First-principles data

## ZnGeN2 [R3m], Al substituting for Zn, 1 in 7
GGA-PBE results
energy of substitution: -2.60 eV

## Se₃S₅ [No. 139]
PET-OMat-S (machine-learned potential) results
maximum phonon frequency at Γ (simulation cell): 247.0 cm⁻¹